| Formula | Symmetry | Theory | me* (DOS) [m_e] | CB effective density of states at 300 K [cm⁻³] | Energy difference between the first and second conduction bands [eV] | Effective mass (holes) [m_e] | Density-of-states mass md* for holes [m_e] | Valence-band effective DOS at 300 K [cm⁻³] |
|---|---|---|---|---|---|---|---|---|
| CuScSn2S5 | Cmc21 | r2SCAN meta-GGA | 1.4 | 4e+19 | 0.16 | 1.1 | 2.3 | 9e+19 |